Cs2ThCl6 in Fm-3m, no. 225, (111) surface plane, 12.3 Å film; DFT-HSE06; computed bandgap 6.68 eV
ScAlGe in P4/nmm, no. 129, (100) surface plane, 15.4 Å film; HISS; computed bandgap 0.00 eV
Pt3GeBi5, slab model of the (10-10) surface, about 11 Å thick (on the ordered crystal's own axes), with As for the outermost Bi; DFT-PBEsol; computed bandgap 0.00 eV
Rb2AgBiCl6 in I4/m, (100) surface, 7.3 Å film; r2SCAN+D3(BJ)-ATM; computed bandgap 3.07 eV
Pb3SnS4 in C2/m, no. 12, (010) surface plane, 6.2 Å film; DFT-HSE06; computed bandgap 0.00 eV
Ba2SnPbRh2Ge4 in Amm2, no. 38; BEEF-vdW; computed bandgap 0.00 eV
TaRuAu in I4mm, (100) surface, 13.2 Å film; MGGAC; computed bandgap 0.00 eV
ZrAgAl, slab model of the (100) surface, about 11 Å thick, with Cu for the outermost Ag; DFT-HSE06; computed bandgap 0.00 eV
CaMgYZn in P4mm, no. 99, (110) surface plane, 5.0 Å film; DFT-r2SCAN; computed bandgap 0.00 eV
Co3CuAl2 in P4mm, (110) surface, 5.9 Å film; DFT-HSE06; computed bandgap 0.00 eV
CaZnPtGe2 in I-4m2, no. 119, (100) surface plane, 4.2 Å film; DFT-r2SCAN; computed bandgap 0.00 eV
BaN3Cl in P21/m, no. 11, (010) surface plane, 8.9 Å film; HISS; computed bandgap 5.90 eV
Fe3CoNi6 in P21/m, no. 11, (010) surface plane, 6.0 Å film; WC; computed bandgap 0.00 eV
MnFeSn4 in I422, no. 97, (100) surface plane, 9.7 Å film; HISS; computed bandgap 0.00 eV
Nb5Mo4Fe in P4/mmm, no. 123, (101) surface plane, 9.3 Å film; DFT-PBEsol; computed bandgap 0.00 eV
Fe2CoNi in R3m, no. 160; r2SCAN+rVV10; computed bandgap 0.00 eV
Ir2Co3 in I4/mmm, no. 139; DFT-HSE06; computed bandgap 0.00 eV
Mn3Sn2, slab model of the (10-11) surface, about 9 Å thick, with Si for the outermost Sn; DFT-HSE06; computed bandgap 0.00 eV
Ca4Mg3 in R-3; DFT-HSE06; computed bandgap 0.00 eV
CdHg2Zn2Se5 in Imm2, no. 44, (100) surface plane, 8.3 Å film; r2SCAN+rVV10; computed bandgap 1.18 eV
Y2ZnAl in P4/mmm, (110) surface, 7.5 Å film; HSE12+SOC; computed bandgap 0.00 eV
SrCa2Te3 in Immm, no. 71; DFT-PBEsol; computed bandgap 1.42 eV
IrSnSe in P21/c, no. 14, (001) surface plane, 8.9 Å film; DFT-HSE06; computed bandgap 0.00 eV
Mg2Cd2HgS5 in Cm, no. 8, (010) surface plane, 6.1 Å film; HISS; computed bandgap 3.44 eV